diamond cubic Si, $\mathrm{S_{Si}}$–$\mathrm{Ge_{Si}}$ pair by HSE06 (remark: shallow levels aren't counted) -> highest stable charge state 2 e, most negative stable charge state 0 e